DFT results

| Crystal | Symmetry | Method | Remark | Formation enthalpy [eV/atom] |
|---|---|---|---|---|
| HfSTe | P3m1 | PET-OMat-S (machine-learned potential) | doubtful: it includes the strain energy of another functional's geometry | -1.18 |
| TiSi3O8 | P3m1 | WC | doubtful: it includes the strain energy of another functional's geometry | -2.80 |
| Zn2PBr | P3m1 | PBEsol+D3(BJ) | - | -0.25 |
| TaMoN2 | P-3m1 | MACE-MPA-0 (machine-learned potential) | - | -0.66 |
| Mo3ReS5TeSe2 | Pm | r2SCAN meta-GGA | doubtful: it includes the strain energy of another functional's geometry | -0.65 |
| TaAsO5 | P4/nmm | DFT-LDA | - | -2.32 |
| ordered Cs0.5K0.5AsF6 | P-1 | r2SCAN meta-GGA | doubtful: it includes the strain energy of another functional's geometry | -2.65 |
| ordered ScTa0.5Nb0.5O4 | Cm | DFT-LDA | - | -3.57 |